{"formula": "CaNi", "sg": "R-3m", "xc": "r2SCAN+rVV10", "overall nucleus-to-nucleus thickness of the 2D sheet [Å]": 3.59, "layer strain upon isolation from the bulk [%]": 1.7, "interlayer spacing in the crystal [Å]": 7.32, "shortest interlayer contact distance d_min [Å]": 4.20}
{"formula": "CuI", "sg": "P4/nmm", "xc": "r2SCAN+rVV10", "overall nucleus-to-nucleus thickness of the 2D sheet [Å]": 3.41, "layer strain upon isolation from the bulk [%]": -0.4, "interlayer spacing in the crystal [Å]": 6.35, "shortest interlayer contact distance d_min [Å]": 4.13}
{"formula": "Ba2RhCu", "sg": "R3m", "xc": "r2SCAN+rVV10", "overall nucleus-to-nucleus thickness of the 2D sheet [Å]": 3.96, "layer strain upon isolation from the bulk [%]": 0.8, "interlayer spacing in the crystal [Å]": 8.35, "shortest interlayer contact distance d_min [Å]": 4.98}
{"formula": "Cu2MoO4(SeO3)", "sg": "P21/c", "xc": "r2SCAN+rVV10", "overall nucleus-to-nucleus thickness of the 2D sheet [Å]": 9.32, "interlayer spacing in the crystal [Å]": 7.79, "shortest interlayer contact distance d_min [Å]": 2.64}
{"formula": "CuP2Se", "sg": "Pbca", "xc": "r2SCAN+rVV10", "overall nucleus-to-nucleus thickness of the 2D sheet [Å]": 6.04, "layer strain upon isolation from the bulk [%]": -0.3, "interlayer spacing in the crystal [Å]": 8.32, "shortest interlayer contact distance d_min [Å]": 3.63}
{"formula": "CaMgPBr", "sg": "R-3m", "xc": "r2SCAN+rVV10", "overall nucleus-to-nucleus thickness of the 2D sheet [Å]": 10.07, "layer strain upon isolation from the bulk [%]": 0.0, "interlayer spacing in the crystal [Å]": 13.16, "shortest interlayer contact distance d_min [Å]": 3.95}
{"formula": "Nb2PdSe4S2", "sg": "C2/m", "xc": "r2SCAN+rVV10", "overall nucleus-to-nucleus thickness of the 2D sheet [Å]": 3.89, "interlayer spacing in the crystal [Å]": 6.16, "shortest interlayer contact distance d_min [Å]": 3.48}
{"formula": "Nb2CTeSe", "sg": "P3m1", "xc": "r2SCAN+rVV10", "overall nucleus-to-nucleus thickness of the 2D sheet [Å]": 6.10, "layer strain upon isolation from the bulk [%]": 0.0, "interlayer spacing in the crystal [Å]": 9.43, "shortest interlayer contact distance d_min [Å]": 3.85}
{"formula": "InRuF6", "sg": "C2/m", "xc": "r2SCAN+rVV10", "overall nucleus-to-nucleus thickness of the 2D sheet [Å]": 2.56, "interlayer spacing in the crystal [Å]": 4.03, "shortest interlayer contact distance d_min [Å]": 2.77}
{"formula": "ordered Mg0.5Hg0.5Cl2", "sg": "C2/m", "xc": "r2SCAN+rVV10", "overall nucleus-to-nucleus thickness of the 2D sheet [Å]": 2.90, "interlayer spacing in the crystal [Å]": 5.81, "shortest interlayer contact distance d_min [Å]": 3.60}
{"formula": "Bi2ZnF12", "sg": "P-1", "xc": "r2SCAN+rVV10", "overall nucleus-to-nucleus thickness of the 2D sheet [Å]": 7.66, "interlayer spacing in the crystal [Å]": 8.19, "shortest interlayer contact distance d_min [Å]": 2.75}
{"formula": "TeSe2O6", "sg": "R3", "xc": "r2SCAN+rVV10", "overall nucleus-to-nucleus thickness of the 2D sheet [Å]": 4.12, "layer strain upon isolation from the bulk [%]": -0.5, "interlayer spacing in the crystal [Å]": 6.27, "shortest interlayer contact distance d_min [Å]": 3.34}
{"formula": "NaOH·H2O", "sg": "Pbca", "xc": "r2SCAN+rVV10", "overall nucleus-to-nucleus thickness of the 2D sheet [Å]": 4.94, "interlayer spacing in the crystal [Å]": 5.62, "shortest interlayer contact distance d_min [Å]": 2.02}
{"formula": "BiSbOS2", "sg": "P4/nmm", "xc": "r2SCAN+rVV10", "overall nucleus-to-nucleus thickness of the 2D sheet [Å]": 10.45, "layer strain upon isolation from the bulk [%]": 0.0, "interlayer spacing in the crystal [Å]": 13.70, "shortest interlayer contact distance d_min [Å]": 3.41}
{"formula": "Pb4La2O7", "sg": "P-1", "xc": "r2SCAN+rVV10", "overall nucleus-to-nucleus thickness of the 2D sheet [Å]": 6.70, "interlayer spacing in the crystal [Å]": 9.68, "shortest interlayer contact distance d_min [Å]": 3.48}
{"formula": "TaIrTe4", "sg": "Cm", "xc": "r2SCAN+rVV10", "overall nucleus-to-nucleus thickness of the 2D sheet [Å]": 3.87, "interlayer spacing in the crystal [Å]": 6.74, "shortest interlayer contact distance d_min [Å]": 3.89}